DFT results

compound	symmetry	system	functional	remark	result
amorphous phase of In-Ga-Zn-O with 1:3:6 cation stoichiometry	-	Ga atom (with a share of the trapped electrons; neighbours O at 1.86, 1.89 and 1.97 Å; nearest metal Ga at 2.58 Å; 1.31 Å from the defect) at an O vacancy (charge 0; the missing O was bonded to 2 Ga and 1 Zn; nearest metals Ga at 1.3 Å, Ga at 1.3 Å, Zn at 3.0 Å, Zn at 3.0 Å and Zn at 3.5 Å)	HSE06 on r2SCAN geometries	such values missed their lab check; a learned potential made the glass; includes a lasting rearrangement of the glass	C_Q(⁷¹Ga) 18.3 MHz; quadrupolar asymmetry 0.50
amorphous Al2O3 with 7.2 OH per nm²	-	reaction Mo(CO)6 → Mo(CO)5* + CO at a full inhibitor layer of hexafluoroacetylacetone (enol) (bound by Hhfac + OH* → C5HO2F6* + H2O; 2.7 per nm²), less one molecule per cell,, 1.11 nm² cell, gas at 10 Pa	transition-state theory on rev-vdW-DF2//r2SCAN+rVV10	not checked against measurements; an unconfirmed saddle; one patch of a glass that a learned potential made; the slab has a lower form; with estimated vibrations	log10 of the rate constant from the adsorbed state in s⁻¹ at 250 °C -8.1
reaction RhCl3* + B* → RhCl2* + BCl* on the Rh(111) surface	-	-	RPBE//rev-vdW-DF2	-	reaction barrier referenced to the separately adsorbed reactants 0.48 eV
the reaction CH3NCH* → CH3NC* + H* on Ru(0001)	-	-	RPBE//rev-vdW-DF2	-	ETS − EIS, with the adsorbed reactant as initial state 0.69 eV
vacancy-compensated Cr-doped Pca2₁ Hf0.5Zr0.5O2, Cr on 12.5% of cation sites and vacancies on 3.12% of O sites	-	cell and ions relaxed to zero stress, single Hf14Zr14Cr4O62 SQS cell	r²SCAN	not checked against measurements	one third of the trace of the optical dielectric tensor 4.94
bixbyite Y2O3	-	vacancy-N pair (V_O–N_O), charge +1, atom: O with 4 Y at 2.23 to 2.40 Å, 2.8 Å from the defect	PBEsol ΔSCF on r2SCAN geometries	such values missed their lab check	O 1s core-level binding energy shift from the defect-free crystal 0.48 eV
adsorbate-free Si(001)-(2×1)	-	reaction BH3(g) → BH2* + H* (dissociative adsorption) at facing atoms of two dimer rows (bare Si and bare Si), surface cell area 2.36 nm²	HSE06-D3(BJ)//r2SCAN+rVV10	not checked against measurements; the path was followed in a higher electronic state	reaction energy relative to the separated reactants -2.34 eV
gas-phase reaction CH3C(CH2)NC(CH3)NC(CH3)CH3 → CH3C(CH2)NCCH3 + CH3C(CH3)N	-	-	optB88-vdW//PBE0-D3(BJ)	not checked against measurements	molar enthalpy of reaction at 298 K 317.1 kJ/mol
InGaZnO4	P2/m	vacancy of In, with its cations ordered, on the In site with 6 O neighbours at a mean 2.19 Å, net spin 1 μB at charge -2 and 0 μB at charge -3	r2SCAN + one-dimensional multiphonon theory with HSE06 coupling	such values missed their lab check badly, and real capture can be far faster	direct multiphonon electron capture cross-section at 300 K, charge state -2 6.1e-21 cm²
amorphous phase of In-Ga-Zn-O with 1:1:4 cation stoichiometry	-	O atom (bonded to 1 In and 3 Zn; 2.98 Å from the defect) at an O vacancy (charge +2; the missing O was bonded to 4 Zn; nearest metals Zn at 2.0 Å, Zn at 2.1 Å, Zn at 2.2 Å, Zn at 2.8 Å and Zn at 3.3 Å)	HSE06 on r2SCAN geometries	such values missed their lab check; a learned potential made the glass	¹⁷O NMR quadrupolar coupling parameter C_Q 2.83 MHz
SiO2 on Si(111)	-	Si atom (bonded to 3 O at 1.61 to 1.65 Å and 1 Si at 2.45 Å; 1.2 Å from the defect's centre; 5.4 Å into the amorphous SiO2 from the interface) at an O vacancy (charge 0; 5.6 Å into the amorphous SiO2 from the interface) in a stack	r2SCAN ΔSCF on HSE06 geometries	atoms' shifts narrowly missed their lab check; one small model of the interface; the frozen core made Si's shifts 12% too large in test molecules	EB(Si 2p, with defect) − EB(Si 2p, same atom without defect) -0.74 eV
AuTl2	I4/mcm	r2SCAN structure	GGA-PBEsol	-	average carrier speed at the Fermi level 9.37 ×10⁵ m/s